First-principles data

We ran r²SCAN on an O atom (bonded to 1 In, 1 Ga and 2 Zn; 2.41 Å from the defect) at an O vacancy holding one H (charge -1; as H on metal; the missing O was bonded to 2 In, 1 Ga and 1 Zn; nearest metals In at 1.8 Å, In at 2.2 Å, Ga at 2.4 Å, Zn at 2.8 Å and Zn at 3.4 Å) in a-InGaZnO (In:Ga:Zn = 2:1:3) (remark: not checked against measurements; a learned potential made the glass; it may ionize in a larger cell; metals trap two of the electrons, and in HSE06 such forms are almost never as stable as charge +1; includes a lasting rearrangement of the glass; without the cell's charged background, about 0.2 eV higher per unit of positive charge; with the core hole its sign may differ) and found that its initial-state O 1s binding-energy shift (relative to its element's mean in the defect-free film) is 0.51 eV and its initial-state O 1s binding-energy shift (relative to the same atom without the defect) is 0.40 eV.

We ran harmonic transition-state theory on RPBE//rev-vdW-DF2 on the reaction Ru(EtCp)(dmpd)* → Ru(EtCp)* + dmpd* on Ru(0001) precovered with 3.8 NH per nm² (1.59 nm² cell, dmpd: 2,4-dimethylpentadienyl) (remark: the barrier may be too high, as the path starts above the reactants' lowest state; the path may rise further; only an estimate, as no saddle converged; may be too fast, as any rise to the separated fragments isn't counted; the reactant is unbound in this method, so this means little) and found that its log10 of the forward rate constant in s⁻¹ (200 °C) is -11.3, its log10 of the forward rate constant in s⁻¹ (300 °C) is -7.1 and its log10 of the forward rate constant in s⁻¹ (400 °C) is -4.2.

We ran PBE0-D3(BJ)/SMD//B3LYP-D4 with no outer waters on the aqueous conversion of [NbO(C2H4NO2)(C2H5NO2)(OH)2] (distorted octahedral, singlet, ligand bound by 1 amine N and 2 carboxyl O, protonated at amine N) to [NbO(C2H4NO2)2(OH)] (octahedral, singlet, ligand bound by 2 amine N and 2 carboxyl O) (balanced by liquid water; ligand, in any protonation state: glycinate) (remark: not checked against measurements) and found that its standard Gibbs energy change at 25 °C is 6.8 kJ/mol.

We ran HISS on C replacing O adjacent to a K interstitial in alpha-quartz SiO2 (μ_tot(q = +1) = 2 μB, μ_tot(q = 0) = 1 μB, q = 0 in a metastable atomic configuration) (remark: such values missed their lab check) and found that its relaxation energy (charge +1, from the geometry of charge 0) is 1.30 eV, its Huang Rhys factor (charge +1, from the geometry of charge 0) is 35, its effective phonon energy (charge +1, along the +1/0 configuration coordinate) is 30 meV, its relaxation energy (charge 0, from the geometry of charge +1) is 1.23 eV, its Huang Rhys factor (charge 0, from the geometry of charge +1) is 32 and its effective phonon energy (charge 0, along the +1/0 configuration coordinate) is 31 meV.

We ran ωB97M-V//ωB97X-D3(BJ) on gaseous SbMePh (name: methyl(phenyl)antimony) (remark: not checked against measurements) and found that its adiabatic electron affinity is 1.21 eV.

We ran HSE06 on Hg replacing Ga in GaP (q = 0, S = 1/2, approximate Cs symmetry) (remark: probably depends on the cell's size; sensitive to the k-mesh) and found that its net spin on all the Ga atoms is 0.07 electrons, its net spin on all the Hg atoms is 0.05 electrons and its net spin on all the P atoms is 0.88 electrons.

When oxidation by aqueous HO2⁻ of the Ge–Ge bond in germanium modeled as a GeH2(GeH3)–GeH3 cluster (+1 explicit H2O, [etchant] = 1 M, one-step oxidation mechanism) is calculated with PBE0-D3(BJ)/SMD//B3LYP-D4 (remark: this method missed its lab check; with so few waters the barrier may be far off; ωB97M-V's barriers for Ge and SiGe are far above those from measured etch rates), the Gibbs energy barrier at 25 °C (largest rise from the reactants or any minimum reached first) is 98.6 kJ/mol and the log10 of the Eyring rate per bond in s⁻¹ (25 °C, 1 mol/L of etchant) is -4.5.

When (CH3)3CNH2(ads) → CH3C(CH2)(CH3)NH2(ads) + H(ads) on Mo(110) at a PhEt precoverage of 1.7 nm⁻² (1.75 nm² cell, PhEt: ethylbenzene) is calculated with rev-vdW-DF2 (remark: the layer rearranges into a higher form than its reference, and a lower one may exist; the search may have missed a lower arrangement of the layer), the C-H distance in the transition state (breaking bond) is 1.52 Å, the magnitude of the transition state's imaginary frequency (rigid slab) is 1040 cm-1, the net Bader charge on the adsorbate in the transition state is -0.38 e and the zero-point correction to the forward barrier is -0.17 eV.